First-principles data

1. cubic ZnSe, point defect Ag$_{Zn}$, charge -1, atom: Se with 3 Zn at 2.40 Å and 1 Ag at 2.59 Å, 2.6 Å from the defect: HSE06 ΔSCF on r2SCAN geometries (remark: such values missed their lab check, which had only other elements) core-level Se 3d binding-energy shift (relative to the perfect crystal) -0.75 eV